Q: What does ωB97M-V/C-PCM//B3LYP-D4 give for Si(NH2)3–N(CH3)2 + H3O⁺(aq) (Si–N acid hydrolysis, SiCN cluster model) (3 further explicit waters, etchant at 1 mol/L, associative path) (remark: this method missed its lab check; the change with temperature is unreliable; probably overstates the barrier, as another protonated group would leave first; ωB97M-V's Si-N barriers are far below those from measured etch rates)?
A: The log10 of the Eyring rate per bond in s⁻¹ (80 °C, 1 mol/L of etchant) is 6.1 and the log10 of the Eyring rate per bond in s⁻¹ (160 °C, 1 mol/L of etchant) is 6.8.

Q: What does r²SCAN-D4/SMD//B3LYP-D4 give for the cleavage of the Ga–P bond by HF in water for the Ga(OH)2(H2O)-PH2 cluster model of GaP (4 further explicit waters, etchant at 1 mol/L, a path on which the metal first binds the new group) (remark: this method missed its lab check; the change with temperature is unreliable; the metal has fewer neighbors than in many solids, so may react far more easily than its film; the metal may hold too few waters; ωB97M-V's barriers on metals are below measured ones)?
A: The log10 of the Eyring rate per bond in s⁻¹ (80 °C, 1 mol/L of etchant) is 3.4.